[DFT-HSE06] ScIn3S6 [R-3, no. 148]: average volume per atom = 21.8 Å3/atom